According to HSE06, RbUOsO6 (space group Imma) has a calculated least direct gap of 1.72 eV. At the r2SCAN+U level, cesium cobalt scandium fluoride (CsCoScF6) (space group C2/m) shows a calculated least direct gap of 3.89 eV. According to HSE06, Br1 Cl2 V1 (space group P-1) has a calculated least direct gap of 2.82 eV. According to HSE06, lanthanum magnesium palladium oxide (La2MgPdO6) (space group P2_1/c) has a calculated least direct gap of 3.42 eV and a calculated band gap with spin-orbit coupling of 3.38 eV. According to r2SCAN, cadmium zirconium tin oxide (Cd2ZrSnO6) (space group R3) has a calculated least direct gap of 2.71 eV and a calculated band gap with spin-orbit coupling of 2.70 eV. According to HSE06, Na2HgSnCl6 (space group R3) has a calculated least direct gap of 2.96 eV, a calculated band gap with spin-orbit coupling of 2.56 eV and a calculated least direct gap with spin-orbit coupling of 2.94 eV. At the HSE06 level, rubidium chromium fluoride (Rb2CrF5) (space group Pnma) shows a calculated least direct gap of 5.77 eV. According to HSE06, C1 S1 Y2 (space group P6_3/mmc) has a calculated least direct gap of 0.98 eV and a calculated band gap with spin-orbit coupling of 0.65 eV. According to HSE06, As2 Li1 O7 Y1 (space group C2) has a calculated least direct gap of 5.92 eV and a calculated band gap with spin-orbit coupling of 5.82 eV. At the HSE06 level, H6 Ra1 Si1 (space group R-3m) shows a calculated least direct gap of 3.84 eV, a calculated band gap with spin-orbit coupling of 2.76 eV and a calculated least direct gap with spin-orbit coupling of 3.83 eV. At the HSE06 level, lithium lead neptunium sulfide (Li3Pb2NpS6) (space group C2/m) shows a calculated least direct gap of 1.23 eV. At the HSE06 level, Cl1 Mo1 O4 Yb1 (space group P-1) shows a calculated least direct gap of 3.58 eV. According to HSE06, InSbO4 (space group P21/c) has a calculated least direct gap of 2.74 eV, a calculated band gap with spin-orbit coupling of 2.74 eV and a calculated least direct gap with spin-orbit coupling of 2.74 eV. At the HSE06 level, Mg4 N12 O1 P6 (space group I-43m) shows a calculated least direct gap of 5.56 eV and a calculated band gap with spin-orbit coupling of 5.31 eV. According to r2SCAN+rVV10, potassium actinium iodide (KAc2I7) (space group Cmmm) has a calculated least direct gap of 3.31 eV and a calculated band gap with spin-orbit coupling of 2.87 eV. According to HSE06, alpha-potassium ditelluride has a calculated least direct gap of 1.70 eV, a calculated band gap with spin-orbit coupling of 0.71 eV and a calculated least direct gap with spin-orbit coupling of 1.49 eV. According to r2SCAN, calcium zirconate (CaZrO3) (space group Pnma) has a calculated least direct gap of 4.14 eV. According to HSE06, yttrium iridium oxide (Y3IrO6) (space group R-3) has a calculated least direct gap of 3.85 eV, a calculated band gap with spin-orbit coupling of 3.64 eV and a calculated least direct gap with spin-orbit coupling of 3.64 eV. According to HSE06, C5H8N2O5 (space group P-1) has a calculated least direct gap of 5.96 eV and a calculated band gap with spin-orbit coupling of 5.94 eV. According to HSE06, Cl6 Hg3 Te2 U1 (space group P2_1/c) has a calculated least direct gap of 3.16 eV. According to r2SCAN, gallium tin fluoride (GaSnF5) (space group Immm) has a calculated least direct gap of 4.45 eV and a calculated band gap with spin-orbit coupling of 3.43 eV. According to r2SCAN, indium ruthenium oxide (InRuO4) (space group P2/c) has a calculated least direct gap of 0.98 eV. According to HSE06, RbGaBP2O8(OH) (space group P21/c) has a calculated least direct gap of 6.92 eV and a calculated band gap with spin-orbit coupling of 6.90 eV. According to HSE06, Li1 Ni2 O6 Te1 (space group R3) has a calculated least direct gap of 2.40 eV and a calculated band gap with spin-orbit coupling of 2.28 eV. At the HSE06 level, Cr1 Cs1 O8 Te2 (space group P-3) shows a calculated least direct gap of 3.63 eV and a calculated band gap with spin-orbit coupling of 3.46 eV. According to HSE06, O14 S1 Te4 Tm2 (space group P-1) (remark: 4f levels left out) has a calculated least direct gap of 4.93 eV, a calculated band gap with spin-orbit coupling of 4.83 eV and a calculated least direct gap with spin-orbit coupling of 4.89 eV. According to r2SCAN+rVV10, cesium thallium selenide (Cs2Tl2Se3) (space group C2/m) has a calculated least direct gap of 0.66 eV and a calculated band gap with spin-orbit coupling of 0.40 eV. According to HSE06, Ca1 Co1 O5 Te1 (space group C2/c) has a calculated least direct gap of 2.76 eV and a calculated band gap with spin-orbit coupling of 2.74 eV. At the r2SCAN+rVV10 level, barium uranium sulfide (Ba2US6) (space group P4_2/nmc) shows a calculated least direct gap of 0.53 eV and a calculated band gap with spin-orbit coupling of 0.34 eV. According to HSE06, calcium ruthenium osmium oxide (Ca2RuOsO6) (space group P2_1/m) has a calculated least direct gap of 0.61 eV. At the HSE06 level, beryllium cadmium tin arsenide (BeCdSn2As4) (space group I-42m) shows a calculated least direct gap of 0.67 eV, a calculated band gap with spin-orbit coupling of 0.55 eV and a calculated least direct gap with spin-orbit coupling of 0.55 eV. According to HSE06, Al1 Br1 Te1 (space group C2/m) has a calculated least direct gap of 3.06 eV, a calculated band gap with spin-orbit coupling of 2.67 eV and a calculated least direct gap with spin-orbit coupling of 2.93 eV.